According to r2SCAN+rVV10, CuSn2S4 (Fd-3m) has a G of 23 GPa and an E-modulus of 63 GPa.